crystal	case	functional	remark	result
substitutional Ge at the Si site 0.3 Å below the Ni/Si-terminated NiSi(111) surface	indexed with b < a < c	rev-vdW-DF2	-	Ge height above the topmost atoms of the clean surface -0.11 Å; deviation of the germanium atom from the regular lattice position 0.17 Å; d_min(Ge–Ni) 2.33 Å; d_min(Ge–Si) 2.60 Å; net Bader charge of Ge 0.14 e; maximum relaxation distance of any host atom 0.06 Å
bare wurtzite ZnO(10-10)	ordered monolayer of the thiol C12H26S (R-SH → RS* + H*, R = dodecyl, H* on a surface anion), 1-molecule cell, 2.98 molecules/nm²	BEEF-vdW on rev-vdW-DF2 geometries	not checked against measurements	reaction energy per molecule relative to the uncoated surface and gas-phase molecules (negative = favorable) -2.44 eV